HISS predicts that P on Si's site with added H near the interface of SiO2 on Si0.75Ge0.25(001) strained to Si (3.5 Å into the Si0.75Ge0.25 from interface 1) (remark: one site in one model; the passivant doesn't stay bonded at the defect; the same calculation in HSE06 missed its lab check) has a +2/0 CTL relative to the Si<sub>0.75</sub>Ge<sub>0.25</sub> VBM of 0.20 eV.